Simulation summary

When the band of the bend of CH bonded to two C and Ru (the 4th highest in wavenumber of 4 such; 6 modes per cell) at the reacting site before the step O-H* + O-Ru(C5H5)* → (O)2Ru* + CpH (earlier: RuCp2 binds at O-H and loses Cp as CpH) on amorphous SiO2 surface with 4.1 OH groups per nm² (computational cell 1.5 nm² in area) is calculated with r2SCAN+rVV10 (remark: such values missed their lab check in r2SCAN+rVV10; one small patch, and a learned potential made the glass), the harmonic wavenumber (intensity-weighted mean) is 848 cm-1 and the harmonic wavenumber with D in place of H is 662 cm-1.